Simulation summary

Task: estimate the DFT-LDA result for monoclinic molybdenum sulfide selenide (space group C2/m) (-2% isotropic strain within the (100) plane) (remark: doubtful).
Answer: CBM effective mass 0.47 mₑ

Q: What does GFN1-xTB (tight binding) give for trigonal W₂Mo₂Se₇Te (space group P3m1)?
A: The CBM effective mass is 0.93 mₑ.

Q: What does DFT (PBE) give for orthorhombic HfZrGe₂O₈ (space group C222)?
A: The CBM effective mass is 0.56 mₑ.

Q: What does LAK give for monoclinic Ca₃Ti₂SnO₉ (space group Pm) (using the Pb₃Ti₂SnO₉ cell parameters)?
A: The CBM effective mass is 0.93 mₑ.